Calculated properties

We ran ωB97X-D3(BJ) on gaseous In(iPr)3⁻ (doublet, anion of: triisopropylindium) and found that its Hirshfeld atomic charge of In is 0.16 e, its Hirshfeld charge on each isopropyl ligand is -0.38 e, its net Hirshfeld spin population at the In site is 0.69 and its Hirshfeld spin population on each isopropyl ligand is 0.11.
When gaseous InBrI (name: bromoiodoindium) is calculated with ωB97X-D3(BJ), the Hirshfeld atomic charge of In is 0.40 e, the Hirshfeld atomic charge of Br is -0.24 e, the Hirshfeld atomic charge of I is -0.16 e, the net Hirshfeld spin population at the In site is 0.60, the net Hirshfeld spin population at the Br site is 0.17 and the net Hirshfeld spin population at the I site is 0.23.
When gaseous InMe2Cl⁻ (doublet, anion of: chlorodimethylindium) is calculated with ωB97X-D3(BJ), the Hirshfeld atomic charge of In is 0.14 e, the net Hirshfeld charge of each methyl (CH3) ligand is -0.33 e, the Hirshfeld atomic charge of Cl is -0.48 e, the net Hirshfeld spin population at the In site is 0.72, the sum of Hirshfeld atomic spin populations within each CH3 ligand is 0.12 and the net Hirshfeld spin population at the Cl site is 0.05.
We ran ωB97X-D3(BJ) on gaseous InMe(Me-amd) (name: (N,N'-dimethylacetamidinato)(methyl)indium) and found that its Hirshfeld atomic charge of In is 0.36 e, its methyl ligand charge (Hirshfeld) is -0.18 e, its Hirshfeld charge on the N,N'-dimethylacetamidinato ligand is -0.18 e, its net Hirshfeld spin population at the In site is 0.72, its Hirshfeld spin on the Me ligand is 0.17 and its Hirshfeld spin population on the N,N'-dimethylacetamidinato ligand is 0.10.
We ran ωB97X-D3(BJ) on gaseous InCl2(NEtMe)⁻ (doublet, anion of: dichloro(ethylmethylamido)indium) and found that its Hirshfeld atomic charge of In is 0.27 e, its Hirshfeld atomic charge of each Cl is -0.42 e, its stockholder (Hirshfeld) charge on the ethyl(methyl)amido ligand is -0.42 e, its net Hirshfeld spin population at the In site is 0.64, its Hirshfeld spin population per Cl atom is 0.08 and its Hirshfeld spin population of the ethylmethylamido group is 0.19.
When gaseous InCl3(NMe3) (name: trichloro(trimethylamine)indium) is calculated with ωB97X-D3(BJ), the Hirshfeld atomic charge of In is 0.53 e, the Hirshfeld atomic charge of each Cl is -0.28 e and the Hirshfeld charge on the trimethylamine ligand is 0.31 e.
When gaseous InFBr⁻ (singlet, anion of: bromofluoroindium) is calculated with ωB97X-D3(BJ), the Hirshfeld atomic charge of In is 0.02 e, the Hirshfeld atomic charge of F is -0.49 e and the Hirshfeld atomic charge of Br is -0.53 e.
When gaseous InCl2(OSiMe3) (name: dichloro(trimethylsiloxo)indium) is calculated with ωB97X-D3(BJ), the Hirshfeld atomic charge of In is 0.73 e, the Hirshfeld atomic charge of each Cl is -0.23 e and the Hirshfeld charge on the trimethylsiloxo ligand is -0.27 e.
When gaseous In(NHMe)⁺ (doublet, cation of: (methylamido)indium) is calculated with ωB97X-D3(BJ), the Hirshfeld atomic charge of In is 0.72 e, the Hirshfeld charge on the methylamido ligand is 0.28 e, the net Hirshfeld spin population at the In site is 0.02 and the Hirshfeld spin population on the methylamido ligand is 0.98.
We ran ωB97X-D3(BJ) on gaseous InH2(OSiMe3)⁻ (doublet, anion of: dihydrido(trimethylsiloxo)indium) and found that its Hirshfeld atomic charge of In is 0.03 e, its Hirshfeld partial charge of each terminal H ligand at the In center is -0.22 e, its Hirshfeld charge on the trimethylsiloxo ligand is -0.60 e, its net Hirshfeld spin population at the In site is 0.77, its Hirshfeld spin density on each terminal H of the central In atom is 0.08 and its Hirshfeld spin population on the trimethylsiloxo ligand is 0.07.
When gaseous In(OMe)2 (name: dimethoxoindium) is calculated with ωB97X-D3(BJ), the Hirshfeld atomic charge of In is 0.58 e, the net charge of each methoxo ligand from Hirshfeld analysis is -0.29 e, the net Hirshfeld spin population at the In site is 0.63 and the integrated Hirshfeld spin density on each methoxo ligand is 0.18.
We ran ωB97X-D3(BJ) on gaseous In(MeCp)Me2 (name: dimethyl(methylcyclopentadienyl)indium) and found that its Hirshfeld atomic charge of In is 0.58 e, its Hirshfeld charge q(MeCp) is -0.23 e, its least positive q_Hirshfeld on one Me ligand is -0.18 e and its most positive sum of stockholder (Hirshfeld) atomic charges over one methyl ligand is -0.17 e.